With r2SCAN, we obtain for a neutral Ti monovacancy in TiIr4Zn2Ga (P4/mmm, #123) (32-atom cell) a mean density of states in a window of roughly ±0.4 eV centred on EF of 0.342 states/eV per atom.

With r2SCAN, we obtain for Ba2FeWO6 (Fm-3m) (remark: doubtful: the run may have ended in a false, metastable or unconverged electronic or spin state) a mean density of states in a window of roughly ±0.4 eV centred on EF of 0.252 states/eV per atom and an electron spin polarization in an energy window around EF of -99.76 %.